Computed values

orthorhombic Ag₃Pt₃NiSn (Amm2); SevenNet-l3i5 (machine-learned potential); lowest q = 0 optical phonon frequency ν_opt (minus sign if imaginary): 56.18 cm^-1